Computed values

IGZO, O primary knock-on atom (PKA), layered, Ga/Zn-ordered structure, axes b < a < c, bonded to 3 In and 1 Zn, 182-atom cell at 0 K, kicked along [0.54 -0.85 1], 38° from pointing at a bonded neighbour, on a line that passes 0.7 Å from the O atom 4.7 Å ahead, one trajectory after a recoil of 18.8 eV
functional: r2SCAN molecular dynamics
final distance of the primary recoil atom from its original lattice site: 3.5 Å